compound & system & theory & remark & result \\
\hline
amorphous In-Ga-Zn oxide (In:Ga:Zn = 1:4:1) & O atom (bonded to 1 In and 2 Ga; 3.16 Å from the defect) at an O vacancy (charge +2; the missing O was bonded to 1 Ga and 2 Zn; nearest metals Ga at 2.2 Å, Zn at 2.4 Å, Zn at 2.6 Å, Ga at 3.2 Å and Ga at 3.5 Å) & HSE06 on r2SCAN geometries & such values missed their lab check; a learned potential made the glass; includes a lasting rearrangement of the glass & electric quadrupole coupling constant C_Q of the O-17 nucleus 4.42 MHz \\
amorphous In-Ga oxide (In:Ga = 1:5) & O atom (bonded to 1 In and 2 Ga at 1.86 to 2.04 Å), defect-free, quenched sample 7 & DFT (r2SCAN) & such values missed their lab check; a learned potential made the glass & electric quadrupole coupling constant C_Q of the O-17 nucleus 5.17 MHz; EFG asymmetry parameter η 0.33 \\
amorphous oxide with a metal composition of In:Ga:Zn = 2:3:1 & O atom (bonded to 3 Ga; 3.93 Å from the defect) at interstitial H (charge -1; as a hydroxyl; nearest metals Ga at 2.1 Å, Ga at 2.3 Å, In at 2.4 Å, Zn at 2.7 Å and Zn at 3.2 Å) & HSE06 on r2SCAN geometries & such values missed their lab check; a learned potential made the glass; the structure isn't a minimum in HSE06; metals trap two of the electrons, and in HSE06 such forms are almost never as stable as charge +1 & electric quadrupole coupling constant C_Q of the O-17 nucleus 5.28 MHz \\
amorphous In-Ga-Zn oxide (In:Ga:Zn = 3:2:1) & O atom (bonded to 1 In, 1 Ga and 2 Zn; 2.70 Å from the defect) at interstitial H (charge -1; as a hydroxyl; nearest metals Zn at 2.4 Å, Zn at 2.6 Å, Ga at 2.7 Å, In at 2.7 Å and In at 3.0 Å) & HSE06 on r2SCAN geometries & such values missed their lab check; a learned potential made the glass; metals trap two of the electrons, and in HSE06 such forms are almost never as stable as charge +1; includes a lasting rearrangement of the glass & electric quadrupole coupling constant C_Q of the O-17 nucleus 2.25 MHz \\
amorphous In-Ga oxide (In:Ga = 2:1) & O atom (bonded to 3 In and 1 Ga at 1.85 to 2.36 Å) (the higher in coupling of 2 such), defect-free, quenched sample 3 & DFT (r2SCAN) & such values missed their lab check; a learned potential made the glass; the sign means little, as η is near 1 & electric quadrupole coupling constant C_Q of the O-17 nucleus 1.66 MHz; EFG asymmetry parameter η 0.90 \\
In-Ga-O in the amorphous phase (In:Ga at. ratio 1:2) & O atom (bonded to 3 Ga; 2.90 Å from the defect) at an O vacancy holding two H (charge +2; as one H on metal and a hydroxyl; the missing O was bonded to 3 Ga; nearest metals Ga at 2.0 Å, Ga at 2.1 Å, Ga at 2.3 Å, Ga at 2.8 Å and Ga at 3.1 Å) & LAK on r2SCAN geometries & such values missed their lab check; a learned potential made the glass & electric quadrupole coupling constant C_Q of the O-17 nucleus 4.03 MHz \\
amorphous Ga2O3 & O atom (bonded to 3 Ga at 1.84 to 1.93 Å) (the higher in coupling of 2 such), defect-free quenched configuration #7 & DFT (r2SCAN) & such values missed their lab check; a learned potential made the glass & electric quadrupole coupling constant C_Q of the O-17 nucleus 5.63 MHz; EFG asymmetry parameter η 0.05 \\